We ran rev-vdW-DF2 on the reaction of adsorbed Ru(CH2CHCH2) with adsorbed H to give adsorbed Ru and adsorbed CH3CHCH2 on the (0001) surface of ruthenium (remark: the saddle is only one stage's, and another may be higher; DFT didn't follow the whole path) and found that its stretched Ru-C bond length in the TS geometry (bond breaking) is 2.80 angstrom, its C–H distance in the transition state, forming bond is 1.12 angstrom, its magnitude of the imaginary frequency at the transition state in the rigid-slab approximation is 90 1/cm, its transition-state net Bader charge of the adsorbate is -0.27 e and its zero-point energy contribution to the forward activation barrier is 0.03 eV.